Simulation summary

Q: What does rev-vdW-DF2 give for a neutral Sb vacancy (4-fold site) in SnPd4Ba2Sb3 (#115) (calculated in a cell of 30 atoms)?
A: The DOS near E_F (about ±0.4 eV) is 0.563 states/eV per atom.

Task: estimate the DFT-r2SCAN result for Zn substituting for Ga (5-fold site) in Ga2CuPtSr (#129) (Zn doping level: 25%).
Answer: DOS near E_F (about ±0.4 eV) 0.426 states/eV per atom

Q: What does DFT-PBEsol give for In2Eu (#74)?
A: The DOS near E_F (about ±0.4 eV) is 2.120 states/eV per atom, the spin polarisation near the Fermi level is 82.25 % and the largest single-site spin moment (m_max) is 6.929 μB.

Task: estimate the DFT-PBEsol result for ZrHf5C3O2 (#1).
Answer: DOS near E_F (about ±0.4 eV) 0.276 states/eV per atom, arithmetic mean of the Voigt and Reuss shear moduli 125.5 GPa, VRH Young's modulus 313.8 GPa, ΔE_mix vs. C2/m Zr6C3O2 and C2/m Hf6C3O2 -1.797 meV per atom, Poisson's ratio (Hill) 0.250 and speed of sound (longitudinal, polycrystalline) 5.555 km s⁻¹

Task: estimate the DFT (LDA) result for Mg4Au3 (#69).
Answer: DOS near E_F (about ±0.4 eV) 0.321 states/eV per atom

Q: What does DFT-HSE06 give for Hf substituting for Zr in Pd4ZrCa3 (#123) (1-in-4 replacement)?
A: The DOS near E_F (about ±0.4 eV) is 0.390 states/eV per atom.

Task: estimate the HSE12s result for Sc substituting for Ta in Co4FeTa (#216) (1-in-4 replacement).
Answer: DOS near E_F (about ±0.4 eV) 0.368 states/eV per atom, spin polarisation near the Fermi level -13.49 %, net spin magnetization integrated over the cell 40.56 μB and largest single-site spin moment (m_max) 3.482 μB

Task: estimate the DFT-PBEsol result for Ga substituting for Sb in Au2Sb (#194) (1-in-8 replacement).
Answer: DOS near E_F (about ±0.4 eV) 0.360 states/eV per atom

Task: estimate the DFT-PBEsol result for a neutral Ni vacancy (12-fold site) in Al5CuNi2 (#160) (calculated in a cell of 32 atoms).
Answer: DOS near E_F (about ±0.4 eV) 0.417 states/eV per atom

Q: What does DFT-r2SCAN give for Ca substituting for Y (14-fold site) in InPd4Y5 (#123) (1-in-20 replacement)?
A: The DOS near E_F (about ±0.4 eV) is 0.580 states/eV per atom.

Q: What does DFT-HSE06 give for Ru substituting for Ta (7-fold site) in Ta3B4 (#71) (1-in-15 replacement)?
A: The DOS near E_F (about ±0.4 eV) is 0.246 states/eV per atom.

Task: estimate the rev-vdW-DF2 result for Al2La3Mg (#164).
Answer: DOS near E_F (about ±0.4 eV) 0.759 states/eV per atom

Task: estimate the optB86b-vdW result for Mg20NiRh15Bi4 (I4mm).
Answer: DOS near E_F (about ±0.4 eV) 0.529 states/eV per atom

Task: estimate the HSE12s result for Ag substituting for Co in C15 Co2Ti (1-in-16 replacement).
Answer: DOS near E_F (about ±0.4 eV) 0.741 states/eV per atom

Task: estimate the DFT-PBEsol result for AgPdS4 (#13).
Answer: DOS near E_F (about ±0.4 eV) 0.502 states/eV per atom

Q: What does DFT-r2SCAN give for Lu substituting for Cd in B1 cadmium monoxide (Lu doping level: 12.5%)?
A: The DOS near E_F (about ±0.4 eV) is 0.077 states/eV per atom.

Task: estimate the DFT-HSE06 result for a neutral Ba-on-Ga antisite (site 2 of 5) in Ba2InGa7 (P-4m2) (30-atom cell).
Answer: DOS near E_F (about ±0.4 eV) 0.241 states/eV per atom

Q: What does DFT-PBEsol give for Ni2Co5Mn (#123)?
A: The DOS near E_F (about ±0.4 eV) is 1.283 states/eV per atom, the spin polarisation near the Fermi level is -21.35 % and the largest single-site spin moment (m_max) is 2.635 μB.

Q: What does DFT-HSE06 give for Br substituting for O (6-fold site) in Cu2SrO3 (#65) (1-in-18 replacement)?
A: The DOS near E_F (about ±0.4 eV) is 0.253 states/eV per atom.

Task: estimate the DFT-r2SCAN result for CuAu4Sr2Si3 (#115).
Answer: DOS near E_F (about ±0.4 eV) 0.331 states/eV per atom

Task: estimate the DFT-HSE06 result for neutral interstitial F in CuBaAs (#194) (calculated in a cell of 24 atoms).
Answer: DOS near E_F (about ±0.4 eV) 0.156 states/eV per atom

Task: estimate the rMS-RPBEl result for a neutral Sn vacancy (10-fold site) in Ni2Sn3 (P63/mmc) (30-atom cell).
Answer: DOS near E_F (about ±0.4 eV) 0.430 states/eV per atom

Q: What does r²SCAN+SOC give for Hf substituting for Ti in TiPt5P (P4/mmm) (1 in 4)?
A: The DOS near E_F (about ±0.4 eV) is 0.533 states/eV per atom.

Q: What does rev-vdW-DF2 give for Ca substituting for La (9-fold site) in Pt2La2Ge3 (#11) (1-in-8 replacement)?
A: The DOS near E_F (about ±0.4 eV) is 0.413 states/eV per atom.

Task: estimate the BLYP result for a neutral Zn vacancy in ZnCuRh2Sc4 (#166) (calculated in a cell of 32 atoms).
Answer: DOS near E_F (about ±0.4 eV) 0.702 states/eV per atom

Q: What does DFT-PBEsol give for Ga6Ni4Y (#187)?
A: The DOS near E_F (about ±0.4 eV) is 0.388 states/eV per atom.

Task: estimate the r²SCAN+rVV10 result for Ti substituting for Sn in α-SnO (P4/nmm) (1 in 16).
Answer: DOS near E_F (about ±0.4 eV) 0.136 states/eV per atom, spin polarisation near the Fermi level 7.88 %, net spin magnetization integrated over the cell 0.934 μB and largest single-site spin moment (m_max) 0.455 μB

Q: What does DFT-PBEsol give for a neutral Sc vacancy (15-fold site) in PdSc3O (#63) (calculated in a cell of 30 atoms)?
A: The DOS near E_F (about ±0.4 eV) is 0.811 states/eV per atom.

Task: estimate the r²SCAN+D3(BJ)-ATM result for a neutral W vacancy in CuWTi2 (#123) (calculated in a cell of 32 atoms).
Answer: DOS near E_F (about ±0.4 eV) 0.991 states/eV per atom

Q: What does HISS give for Ag3AuY2 (#99)?
A: The DOS near E_F (about ±0.4 eV) is 0.273 states/eV per atom.

Q: What does r²SCAN+SOC give for AgCaGe2 (#62)?
A: The DOS near E_F (about ±0.4 eV) is 0.256 states/eV per atom.

Q: What does DFT-PBEsol give for neutral antisite Ru on the Ag sublattice in AgIrRu6 (#123) (calculated in a cell of 32 atoms)?
A: The DOS near E_F (about ±0.4 eV) is 1.106 states/eV per atom.